Co$_{2}$Cu$_{2}$Lu$_{2}$As$_{3}$P (C2, #5) / r2SCAN / crystal density 9.244 g cm⁻³ / mean nearest-neighbor separation 2.415 Å / a-axis length 5.514 Å / b 9.955 Å / lattice parameter c 5.567 Å / conventional-cell β 90.46 degrees
Ba-Sr-Mg-Ag compound Ba$_{3}$SrMg$_{4}$Ag$_{4}$ (Amm2, #38) / r2SCAN / crystal density 4.612 g cm⁻³ / mean nearest-neighbor separation 3.094 Å / a-axis length 6.662 Å / b 6.639 Å / lattice parameter c 16.74 Å / mean nearest-neighbour (NN) distance of barium for a coordination number of 9 3.645 Å
KMoRb2Se4 (I-42m, #121) / r2SCAN / crystal density 3.761 g cm⁻³ / mean nearest-neighbor separation 2.739 Å / mean nearest-neighbour (NN) distance of potassium for a coordination number of 4 3.250 Å / mean nearest-neighbour (NN) distance of rubidium for a coordination number of 4 3.391 Å
Zn$_{2}$Hg$_{4}$Se$_{3}$Te$_{2}$S (Cm, #8) / r2SCAN / crystal density 7.074 g cm⁻³ / mean nearest-neighbor separation 2.565 Å / a-axis length 43.27 Å / b 4.310 Å / lattice parameter c 7.440 Å / conventional-cell β 99.59 degrees
niobium titanium germanide Nb$_{2}$TiGe$_{2}$ (P4/mbm, #127) / r2SCAN / crystal density 7.673 g cm⁻³ / mean nearest-neighbor separation 2.591 Å / a-axis length 6.781 Å / lattice parameter c 3.567 Å / mean nearest-neighbour (NN) distance of niobium for a coordination number of 6 2.686 Å
scandium copper selenide Sc$_{6}$CuSe$_{2}$ (P$\bar{6}$2m, #189) / r2SCAN / crystal density 4.566 g cm⁻³ / mean nearest-neighbor separation 2.783 Å / a-axis length 7.492 Å / lattice parameter c 3.674 Å / mean nearest-neighbour (NN) distance of selenium for a coordination number of 9 2.905 Å
aluminum selenide Al$_{2}$Se$_{5}$ (Cc, #9) / HSE06+D3 / crystal density 4.114 g cm⁻³ / mean nearest-neighbor separation 2.376 Å / a-axis length 3.848 Å / b 14.80 Å / lattice parameter c 12.75 Å / conventional-cell β 93.66 degrees
LiNaRbAsCl$_{6}$ (R3, #146) / HSE06 / crystal density 2.262 g cm⁻³ / mean nearest-neighbor separation 2.610 Å / a-axis length 6.613 Å / lattice parameter c 23.43 Å / mean nearest-neighbour (NN) distance of lithium for a coordination number of 6 2.619 Å / mean nearest-neighbour (NN) distance of sodium for a coordination number of 6 2.769 Å
Hg$_{2}$CuBSeS$_{3}$ (P1, #1) / r2SCAN / crystal density 6.738 g cm⁻³ / mean nearest-neighbor separation 2.154 Å / ⟨d$_{NN}$⟩ for S 1.929 Å / ⟨d$_{NN}$⟩ for Se 2.121 Å
TlCs$_{2}$H$_{3}$F$_{6}$ (C2/m, #12) / PBEsol / crystal density 3.783 g cm⁻³ / mean nearest-neighbor separation 1.587 Å / a-axis length 7.754 Å / b 13.43 Å / lattice parameter c 5.622 Å / conventional-cell β 118.3 degrees
iridium aluminum oxide IrAlO$_{4}$ (I4$_{1}$md, #109) / r2SCAN / crystal density 8.058 g cm⁻³ / mean nearest-neighbor separation 1.885 Å / a-axis length 6.255 Å / lattice parameter c 5.965 Å / mean nearest-neighbour (NN) distance of aluminum for a coordination number of 6 1.897 Å
lanthanum platinum gold germanide La$_{2}$PtAuGe$_{4}$ (P$\bar{1}$, #2) / r2SCAN / crystal density 9.188 g cm⁻³ / mean nearest-neighbor separation 2.697 Å / a-axis length 6.308 Å / b 6.309 Å / lattice parameter c 9.005 Å / mean nearest-neighbour (NN) distance of platinum for a coordination number of 5 2.509 Å
titanium orthosilicate (I4$_{1}$md, #109) / r2SCAN / crystal density 4.254 g cm⁻³ / mean nearest-neighbor separation 1.788 Å / a-axis length 6.183 Å / lattice parameter c 5.715 Å / mean nearest-neighbour (NN) distance of titanium for a coordination number of 6 1.943 Å / mean nearest-neighbour (NN) distance of silicon for a coordination number of 6 1.810 Å
Si$_{8}$SeS$_{3}$ (Cm, #8) / r2SCAN+rVV10 / crystal density 2.562 g cm⁻³ / mean nearest-neighbor separation 2.229 Å / a-axis length 7.779 Å / b 7.002 Å / lattice parameter c 9.712 Å / conventional-cell β 101.5 degrees
tin lead oxide SnPbO$_{3}$ (R$\bar{3}$, #148) / r2SCAN+rVV10 / crystal density 7.574 g cm⁻³ / mean nearest-neighbor separation 2.105 Å / a-axis length 5.435 Å / mean nearest-neighbour (NN) distance of tin for a coordination number of 6 2.067 Å [experimental value: SnPbO3 (phase not stated): density 8.1 g/cm³]
MgCdCuZn3O6 (P3) / r2SCAN / crystal density 5.488 g cm⁻³ / mean nearest-neighbor separation 1.979 Å / a-axis length 5.678 Å / lattice parameter c 5.337 Å / mean nearest-neighbour (NN) distance of cadmium for a coordination number of 4 2.190 Å / mean nearest-neighbour (NN) distance of copper for a coordination number of 4 1.962 Å